First-principles data

At the HSE06 level, CaNd2Po4 (P2/m, #10) (remark: 4f levels left out) shows a calculated band gap of 0.82 eV.